DFT results

Within MACE-MPA-0 (machine-learned potential), Bi2RuAlO6 (space group R-3) is found to have a volume per atom of 12.1 Å³ per atom.
PdNb2Te6 (space group C2/m) (under uniaxial strain of -4.5% in the [010] direction) was studied in r2SCAN+rVV10, where its lattice parameter a equals 13.88 Å, its b equals 3.414 Å, its lattice constant c equals 11.37 Å, its ρ equals 7.337 g/cc, its average nearest-neighbor distance equals 2.717 Å and its min. Pd–1NN distance equals 2.634 Å.